Crystal  Space group  Theory  Sc 3d electron count per atom (filled states)  Sc 3d-band center vs. E_F (occupied states) [eV]  Fe 3d electron count per atom (filled states)  Fe 3d-band center vs. E_F (occupied states) [eV]  B 2p electron count per atom (filled states)  B 2p-band center vs. E_F (occupied states) [eV]
B7FeSc3  Cmcm, orthorhombic  r2SCAN  1.8  -2.94  6.8  -2.43  2.6  -4.42